Compound	Symmetry	Method	Result
HoRuGa<sub>3</sub>	Pm-3m, no. 221	r²SCAN	bandwidth of hyperbolic dispersion 0.00 eV; C* (CIE L*C*h) 4; L* value 78; redness (a*) -2; yellowness (b*) 3; smallest principal value of ħω_p 3.59 eV
Mg7Pt2Au2	I4/mmm	r²SCAN	bandwidth of hyperbolic dispersion 0.00 eV; C* (CIE L*C*h) 3; L* value 88; redness (a*) 1; yellowness (b*) 2; smallest principal value of ħω_p 4.73 eV
La7Pb3O2	Cmmm	r²SCAN	bandwidth of hyperbolic dispersion 0.00 eV; C* (CIE L*C*h) 2; L* value 75.5; redness (a*) 0.00; yellowness (b*) 2; smallest principal value of ħω_p 2.33 eV
Nd<sub>2</sub>Ga<sub>2</sub>Ge	Cmcm, no. 63	r²SCAN	bandwidth of hyperbolic dispersion 0.00 eV; C* (CIE L*C*h) 3; L* value 73; redness (a*) 0.00; yellowness (b*) -3; smallest principal value of ħω_p 1.20 eV
antiperovskite La<sub>3</sub>AlN	-	r²SCAN	bandwidth of hyperbolic dispersion 0.00 eV; C* (CIE L*C*h) 7; L* value 79; redness (a*) 7; yellowness (b*) 2; smallest principal value of ħω_p 3.36 eV
Ti3GaC4	Pm-3m	r²SCAN	bandwidth of hyperbolic dispersion 0.00 eV; C* (CIE L*C*h) 6; L* value 76; redness (a*) -3; yellowness (b*) -5; smallest principal value of ħω_p 4.95 eV
LaSnGe	Cmcm, no. 63	r²SCAN	bandwidth of hyperbolic dispersion 0.00 eV; C* (CIE L*C*h) 3; L* value 75; redness (a*) 0.00; yellowness (b*) 3.3; smallest principal value of ħω_p 1.54 eV
GaMoO<sub>2</sub>	P2/c, no. 13	r²SCAN	bandwidth of hyperbolic dispersion 1.55 eV; C* (CIE L*C*h) 2; L* value 79; redness (a*) -1; yellowness (b*) 1; smallest principal value of ħω_p 1.27 eV
BaSn<sub>2</sub>Bi	Cm, no. 8	r2SCAN+rVV10	bandwidth of hyperbolic dispersion 0.00 eV; C* (CIE L*C*h) 2; L* value 83; redness (a*) 0.00; yellowness (b*) 2; smallest principal value of ħω_p 2.43 eV
Sr<sub>5</sub>Ge<sub>3</sub>	I4/mcm, no. 140	r²SCAN	bandwidth of hyperbolic dispersion 0.00 eV; C* (CIE L*C*h) 6; L* value 74; redness (a*) -4; yellowness (b*) -4; flat-surface absorptance averaged over the solar spectrum 59 %
Bi5Se8	F-43m	r²SCAN	bandwidth of hyperbolic dispersion 0.00 eV; C* (CIE L*C*h) 9; L* value 67; redness (a*) 3; yellowness (b*) -8; smallest principal value of ħω_p 0.71 eV
ZrAuGa	P-6m2, no. 187	r²SCAN	bandwidth of hyperbolic dispersion 0.00 eV; C* (CIE L*C*h) 6; L* value 79; redness (a*) -5; yellowness (b*) 4; smallest principal value of ħω_p 1.96 eV
Ti<sub>4</sub>FeZn	P4/mmm, no. 123	r²SCAN	bandwidth of hyperbolic dispersion 0.00 eV; C* (CIE L*C*h) 2; L* value 80; redness (a*) 1; yellowness (b*) 2; smallest principal value of ħω_p 2.36 eV
ordered HgSe<sub>0.75</sub>S<sub>0.25</sub>	P-4m2, no. 115	r2SCAN+rVV10	bandwidth of hyperbolic dispersion 0.00 eV; C* (CIE L*C*h) 4; L* value 64; redness (a*) -4; yellowness (b*) 1; flat-surface absorptance averaged over the solar spectrum 70 %
TiTa	P21/m	r²SCAN	bandwidth of hyperbolic dispersion 0.00 eV; C* (CIE L*C*h) 4; L* value 79; redness (a*) 0.00; yellowness (b*) 4; smallest principal value of ħω_p 2.77 eV
B20 manganese monosilicide	P2<sub>1</sub>3, no. 198	r²SCAN	bandwidth of hyperbolic dispersion 0.00 eV; C* (CIE L*C*h) 3; L* value 75; redness (a*) -3; yellowness (b*) 2; smallest principal value of ħω_p 2.86 eV
Sc<sub>4</sub>Mg<sub>3</sub>Co	P4/mmm, no. 123	r²SCAN	bandwidth of hyperbolic dispersion 0.00 eV; C* (CIE L*C*h) 1; L* value 77; redness (a*) 1; yellowness (b*) 0.0; smallest principal value of ħω_p 2.06 eV
Ti2FeSi2	C2/m	r2SCAN+rVV10	bandwidth of hyperbolic dispersion 0.00 eV; C* (CIE L*C*h) 3; L* value 76; redness (a*) 0.00; yellowness (b*) 3; smallest principal value of ħω_p 1.57 eV
rock-salt YSb	Fm-3m	r²SCAN	bandwidth of hyperbolic dispersion 0.00 eV; C* (CIE L*C*h) 1; L* value 69; redness (a*) 0.00; yellowness (b*) 1; smallest principal value of ħω_p 2.12 eV
Nb<sub>2</sub>V<sub>2</sub>C<sub>3</sub>	C2/m, no. 12	r²SCAN	bandwidth of hyperbolic dispersion 0.00 eV; C* (CIE L*C*h) 4; L* value 77; redness (a*) 3; yellowness (b*) 2.6; smallest principal value of ħω_p 3.62 eV
Mn<sub>3</sub>Al<sub>5</sub>	P4/mmm, no. 123	r²SCAN	bandwidth of hyperbolic dispersion 0.00 eV; C* (CIE L*C*h) 2; L* value 82; redness (a*) -1; yellowness (b*) 2; smallest principal value of ħω_p 2.53 eV
Hf<sub>2</sub>AlC MAX phase	-	r²SCAN	bandwidth of hyperbolic dispersion 0.00 eV; C* (CIE L*C*h) 5; L* value 71; redness (a*) 3; yellowness (b*) 4; smallest principal value of ħω_p 2.36 eV
Ta<sub>2</sub>Nb<sub>5</sub>W<sub>5</sub>	C2/m, no. 12	r²SCAN	bandwidth of hyperbolic dispersion 0.00 eV; C* (CIE L*C*h) 2; L* value 79.4; redness (a*) 1; yellowness (b*) 2; smallest principal value of ħω_p 5.73 eV
Nd<sub>2</sub>Mg	Cmcm, no. 63	r²SCAN	bandwidth of hyperbolic dispersion 0.00 eV; C* (CIE L*C*h) 2; L* value 81.9; redness (a*) 2; yellowness (b*) -1; smallest principal value of ħω_p 1.72 eV